First-principles data

| Crystal | Space group | Case | Method | Result |
|---|---|---|---|---|
| CuCoBr₂I₂ | P1, no. 1 | - | DFT-r2SCAN | mass density 4.555 g/cm^3; mean NN distance 2.435 Å; lattice constant a 6.011 Å; unit cell dimension b 6.024 Å; length of lattice vector c 6.742 Å; mean distance between the cobalt site and the 4 closest atoms 2.460 Å |
| ordered In₀.₂Sc₀.₈N | I4/m, no. 87 | - | DFT-r2SCAN | mass density 5.168 g/cm^3; mean NN distance 2.215 Å; lattice constant a 7.188 Å; length of lattice vector c 4.536 Å; mean distance between the indium site and the 6 closest atoms 2.319 Å |
| Sc4FeCo | P4/mmm | - | DFT-PBEsol | mass density 4.488 g/cm^3; mean NN distance 2.641 Å; lattice constant a 3.084 Å; length of lattice vector c 11.46 Å; mean distance between the iron site and the 8 closest atoms 2.633 Å |
| Ti₃Nb₃Au₂ | R32, no. 155 | - | DFT-r2SCAN | mass density 9.934 g/cm^3; mean NN distance 2.638 Å; lattice constant a 7.260 Å; length of lattice vector c 8.968 Å; mean distance between the gold site and the 12 closest atoms 2.879 Å |
| Ca₄Al₂Ge₂AsP | Pm, no. 6 | - | DFT-r2SCAN | mass density 3.191 g/cm^3; mean NN distance 2.661 Å; lattice constant a 6.606 Å; unit cell dimension b 4.252 Å; length of lattice vector c 8.644 Å; interaxial angle β in the conventional cell 93.94 ° |
| VMoCr₂C₂ | Pm, no. 6 | - | DFT-r2SCAN | mass density 7.159 g/cm^3; mean NN distance 1.984 Å; lattice constant a 4.455 Å; unit cell dimension b 2.879 Å; length of lattice vector c 4.977 Å; interaxial angle β in the conventional cell 92.93 ° |
| Pb₂Mg₄SSe₅ | P3m1, no. 156 | - | DFT-HSE06 | mass density 4.436 g/cm^3; mean NN distance 2.638 Å; lattice constant a 4.245 Å; length of lattice vector c 22.52 Å; mean distance between the magnesium site and the 4 closest atoms 2.568 Å |
| KInO2 | R-3m | - | DFT-PBEsol | mass density 5.343 g/cm^3; mean NN distance 2.344 Å; lattice constant a 3.315 Å; length of lattice vector c 18.21 Å; mean distance between the indium site and the 6 closest atoms 2.228 Å |
| Fe5Si | P-62m | - | DFT-PBEsol | mass density 8.330 g/cm^3; mean NN distance 2.429 Å; lattice constant a 4.224 Å; length of lattice vector c 3.966 Å; mean distance between the iron site and the 12 closest atoms 2.436 Å |
| K₂HfTaO₆ | P4/mmm, no. 123 | P4/mmm site ordering, fraction of unlike pairs = 67% | DFT-r2SCAN | mass density 6.587 g/cm^3; mean NN distance 2.175 Å |
| C₁₀Br₈ | P2₁/c, no. 14 | - | r2SCAN+D3(BJ) | mass density 3.280 g/cm^3; mean NN distance 1.611 Å; lattice constant a 10.04 Å; unit cell dimension b 9.648 Å; length of lattice vector c 8.273 Å; interaxial angle β in the conventional cell 106.3 ° |
| MgHg2Zn2Te5 | R3m | R3m order with 21% unlike pairs | DFT-r2SCAN | mass density 6.131 g/cm^3; mean NN distance 2.727 Å; lattice constant a 4.504 Å; length of lattice vector c 110.5 Å |
| LiAsO₂ | P4/nmm, no. 129 | - | HSE06+D3 | mass density 4.296 g/cm^3; mean NN distance 1.884 Å; lattice constant a 3.140 Å; length of lattice vector c 8.926 Å; As-site bond distance averaged over the first neighbor shell 1.732 Å |
| Cs3NaS4 | Immm | - | DFT-HSE06 | mass density 3.232 g/cm^3; mean NN distance 2.729 Å; lattice constant a 5.375 Å; unit cell dimension b 5.744 Å; length of lattice vector c 18.30 Å; mean distance between the sulfur site and the 2 closest atoms 2.464 Å |
| Hf₄MnRu | Pmmn, no. 59 | - | DFT-r2SCAN | mass density 13.26 g/cm^3; mean NN distance 2.665 Å; lattice constant a 3.247 Å; unit cell dimension b 4.736 Å; length of lattice vector c 14.18 Å; Hf-site bond distance averaged over the first neighbor shell 3.056 Å |
| Ni₆In | R3̄, no. 148 | - | DFT-r2SCAN | mass density 9.264 g/cm^3; mean NN distance 2.408 Å; lattice constant a 10.59 Å; length of lattice vector c 2.587 Å; mean distance between the nickel site and the 14 closest atoms 2.671 Å |
| C₂H₁₀N₂OSe₃W | P2₁/c, no. 14 | - | HSE06+D3 | mass density 3.494 g/cm^3; mean NN distance 1.329 Å; lattice constant a 8.901 Å; unit cell dimension b 10.92 Å; length of lattice vector c 13.11 Å; interaxial angle β in the conventional cell 131.9 ° |
| SrCo₃B | Imma, no. 74 | - | DFT-r2SCAN | mass density 6.114 g/cm^3; mean NN distance 2.247 Å; lattice constant a 5.038 Å; unit cell dimension b 7.901 Å; length of lattice vector c 7.512 Å; mean distance between the cobalt site and the 2 closest atoms 2.086 Å |
| PtZn₂Ag₂ | Cm, no. 8 | - | DFT-r2SCAN | mass density 11.72 g/cm^3; mean NN distance 2.608 Å; lattice constant a 7.599 Å; unit cell dimension b 4.388 Å; length of lattice vector c 5.252 Å; interaxial angle β in the conventional cell 118.8 ° |
| NbSiC2 | R3m | - | DFT-r2SCAN | mass density 4.897 g/cm^3; mean NN distance 1.960 Å; lattice constant a 3.201 Å; length of lattice vector c 16.62 Å; mean distance between the niobium site and the 4 closest atoms 2.082 Å |
| Ti3Ni2Cu | P-3m1 | - | DFT-r2SCAN | mass density 6.545 g/cm^3; mean NN distance 2.535 Å; lattice constant a 4.207 Å; length of lattice vector c 5.371 Å; mean distance between the nickel site and the 14 closest atoms 2.837 Å |
| SnNi3 | I4/mmm | - | DFT-r2SCAN | mass density 9.738 g/cm^3; mean NN distance 2.585 Å; lattice constant a 3.726 Å; length of lattice vector c 14.48 Å; mean distance between the tin site and the 12 closest atoms 2.610 Å |
| TiNiAl₆ | C2/m, no. 12 | C2/m site ordering, fraction of unlike pairs = 83% | DFT-r2SCAN | mass density 3.757 g/cm^3; mean NN distance 2.670 Å; lattice constant a 8.966 Å; unit cell dimension b 11.60 Å; length of lattice vector c 7.508 Å; interaxial angle β in the conventional cell 114.2 ° |
| W₇Rh₆ | R3̄m, no. 166 | - | DFT-r2SCAN | mass density 16.12 g/cm^3; mean NN distance 2.569 Å; lattice constant a 5.045 Å; length of lattice vector c 26.70 Å; W-site bond distance averaged over the first neighbor shell 2.892 Å |